First-principles data

At the optB88-vdW level, the (111) facet of PbF2 (space group Fm-3m, No. 225) (t_film = 6.8 Å) shows an ionization potential (IP) of 6.79 eV. At the r²SCAN level, the (10-10) facet of C14 HfOs2 (t_film = 4.5 Å) shows a theoretical band-gap energy of 0.00 eV. In experiments on bulk HfOs2 (C14, P63/mmc), the band gap is 0 eV (a metal, no gap). At the LDA (VWN) level, cubic Nb3Sn shows a D(E) averaged from about 0.4 eV below to about 0.4 eV above EF of 1.200 states/eV per atom. At the PBEsol level, Ga6P3Sb2As (space group C2, No. 5) shows a theoretical minimum direct band gap of 0.378 eV.